Computed values

Task: estimate the PET-OMat-S (machine-learned potential) result for ordered In0.5Ga0.5AlS3 (space group R3).
Answer: volume 19.0 Å^3/atom

Task: estimate the GGA-PBEsol result for LaIrSi-type AsBaPt.
Answer: volume 25.3 Å^3/atom